Calculated properties

Within r2SCAN meta-GGA, the orthorhombic Fe₃Pd₅(221) surface in Cmmm is found to have an E_vac − E_F of 4.7 eV.
Within r2SCAN meta-GGA, the orthorhombic Ni₂W(013) surface in Immm (no spin) is found to have an E_vac − E_F of 5.0 eV.
Within r2SCAN+rVV10, the Cu3Au-type Pt₃Sc(221) surface is found to have an E_vac − E_F of 4.6 eV.
Within r2SCAN meta-GGA, the tetragonal ordered FeGa₀.₂Al₀.₈(110) surface in P4/mmm is found to have an E_vac − E_F of 4.5 eV.
Within r2SCAN+rVV10, the C54 titanium digermanide(001) surface is found to have an E_vac − E_F of 4.2 eV.
the tetragonal Ir₃Ti₄W(103) surface in I4/mmm was studied in r2SCAN meta-GGA, where its E_vac − E_F equals 3.8 eV.
Within r2SCAN+rVV10, the trigonal AgNiSn₂(011̄2) surface in P3̄m1 (no spin) is found to have an E_vac − E_F of 4.5 eV.
Within r2SCAN meta-GGA, the monoclinic MnSi₂Y₂(201̄) surface in C2/m is found to have an E_vac − E_F of 2.8 eV.